| formula | space group | system | functional | remark | E_form [eV atom⁻¹] | experiment |
|---|---|---|---|---|---|---|
| In₂Sc₂YN₅ | C2/m | - | DFT-PBEsol | - | -1.13 | - |
| Pt₂Pu | Fd3̄m | - | DFT-r2SCAN | - | -1.01 | formation enthalpy = -190 kJ/mol (298 K, Knudsen effusion mass spectrometry) |
| Cu2Te3 | R-3m | - | r²SCAN+D3(BJ) | - | 0.03 | - |
| ZnRh₃La₂ | R3̄m | - | DFT (LDA) | doubtful: it includes the strain energy of another functional's geometry | -0.67 | - |
| ScAgCuAl | F-43m | - | DFT-r2SCAN | - | -0.35 | - |
| HfCu₂SSe₂ | C2/m | - | WC | - | -0.80 | - |
| PtRu₃Hf₈ | P4/mmm | - | BLYP | doubtful: it includes the strain energy of another functional's geometry | -0.55 | - |
| Al₂CuIr | Cmme | - | DFT (LDA) | doubtful: it includes the strain energy of another functional's geometry | -0.69 | - |
| VTiO₄ | I4̄m2 | - | SCAN | doubtful: it includes the strain energy of another functional's geometry | -3.01 | - |
| AlIrZr | P6̄2m | - | r²SCAN+SOC | - | -1.01 | - |
| TaSiAs | P3₁12 | - | mBEEF | - | -0.19 | - |
| Cu₃Co₄ | R3̄m | - | DFT-r2SCAN | - | 0.06 | - |
| CoCsC₄O₄ | I4̄ | - | WC | doubtful: it includes the strain energy of another functional's geometry | -0.85 | - |
| MgPb5Se6 | R32 | - | LAK | - | -0.71 | - |
| Sc2AsSe | Pmmn | - | TPSS | doubtful: it includes the strain energy of another functional's geometry | -1.64 | - |
| NiAs-type NbS | - | initial structure: NiAs type | DFT-r2SCAN | - | -1.08 | - |
| In₅AgAuPd₅ | Cm | - | DFT-PBEsol | - | -0.37 | - |
| CaBa₄Te₅ | R3̄m | - | SevenNet-l3i5 (machine-learned potential) | - | -1.79 | - |
| PbSnGe₃Si | Cc | - | DFT-PBEsol | doubtful: it relaxed to a cell whose proportions differ from the given one's by over 8% | 0.16 | - |
| NaBi2TaO6 | R3 | R3 order with 50% unlike pairs | DFT (LDA) | doubtful: it includes the strain energy of another functional's geometry | -2.27 | - |
| Al₄CdCaGe₂ | R3̄m | - | DFT-PBEsol | - | -0.13 | - |
| PdTiSi | P4/nmm | - | RPA@r²SCAN | - | -0.41 | - |
| Cs2K2HfSe4 | C222 | - | DFT (LDA) | - | -1.31 | - |
| Ag₄CdAs₂ | R3̄m | - | DFT-r2SCAN | - | 0.08 | - |
| Al₄Ga₂InP₇ | Imm2 | - | PET-OMAD-S (machine-learned potential) | - | -0.46 | - |
| Hg₄CdZn₂STe₆ | Cm | - | BLYP | doubtful: it includes the strain energy of another functional's geometry | -0.28 | - |
| Cu₃Li₄ | I4/mmm | - | DFT-HSE06 | - | 0.01 | - |
| ScPt2Ge | Cmcm | - | DFT-HSE06 | - | -1.17 | - |
| GaHgLa | P6₃/mmc | - | DFT-r2SCAN | - | -0.63 | - |
| Ag₂CsP | I4₁/amd | - | DFT-PBEsol | - | -0.11 | - |
| In₂Ag₂Te₃Se | Pc | - | DFT-HSE06 | - | -0.44 | - |
| D03 Fe3Ga | Fm-3m | - | RPA@PBEsol | doubtful: it includes the strain energy of another functional's geometry | -0.11 | - |